## LaGaO<sub>3</sub>(001) grown on La<sub>2</sub>Si<sub>2</sub>O<sub>7</sub>(011)
r²SCAN+rVV10 results
ideal work of separation: 1.22 J/m^2
smallest cross-interface atomic separation: 2.31 angstrom
interface dipole: 2.33 eV

## AlInP<sub>2</sub>(112) [zincblende (110)]/TlBiTe<sub>2</sub>(10-14) heterojunction
r²SCAN+rVV10 with HSE06 band edges results
CBM of AlInP<sub>2</sub> relative to TlBiTe<sub>2</sub>: 1.51 eV